Computed values

amorphous In-Ga-Zn oxide (In:Ga:Zn = 2:1:3), Zn atom (bonded to 4 O; 3.45 Å from the defect) at an O vacancy holding one H (charge -1; as H on metal; the missing O was bonded to 3 In; nearest metals In at 2.1 Å, In at 2.6 Å, In at 2.6 Å, Ga at 2.6 Å and Ga at 3.1 Å) | r²SCAN (remark: not checked against measurements; a learned potential made the glass; the structure isn't a minimum in HSE06; it may ionize in a larger cell; metals trap two of the electrons, and in HSE06 such forms are almost never as stable as charge +1; without the cell's charged background, about 0.2 eV higher per unit of positive charge; with the core hole its sign may differ) | initial-state Zn 1s binding energy relative to the average for zinc in the defect-free film -0.31 eV | initial-state contribution to the Zn 1s binding energy shift, referenced to the same atom with no defect present -0.04 eV
non-crystalline In–Ga–Zn oxide with [In]:[Ga]:[Zn] = 1:3:2, O atom (neighbours Ga at 1.81 Å (which has 4 O), Zn at 1.93 Å (4 O), Zn at 1.95 Å (4 O); 2.73 Å from the defect) at an O vacancy with one H 3.6 Å away (charge -1; as H on metal; the missing O was bonded to 1 Ga and 3 Zn; the metals nearest to the vacant site are Zn at 1.2 Å, Ga at 1.6 Å, Zn at 2.4 Å, Ga at 3.0 Å and Ga at 3.5 Å) | LAK ΔSCF on r²SCAN geometries (remark: not checked against measurements; a learned potential made the glass; metals trap two of the electrons, and in HSE06 such forms are almost never as stable as charge +1; without the cell's charged background, about 0.2 eV higher per unit of positive charge) | oxygen 1s core-level binding energy minus its mean value in the film without defects -0.76 eV
gas-phase dissociation SiCl3(hmds) → SiCl2(hmds) + Cl, hmds: bis(trimethylsilyl)amido | PBE0-D3(BJ)//ωB97X-D3(BJ) (remark: not checked against measurements) | bond cleavage energy at 0 K 4.54 eV
4H-SiC, substitutional Mo impurity at the Si site (Mo_Si), 4H polytype, charge 0, spin 1, on the quasi-cubic site of Si, about C3v symmetry, nucleus: Si with 4 C at 1.86 to 1.89 Å, 3.12 Å from the atom with the most spin, mean of 9 alike | r²SCAN on HSE06 geometries | Voronoi spin population of the atom 0.019 electrons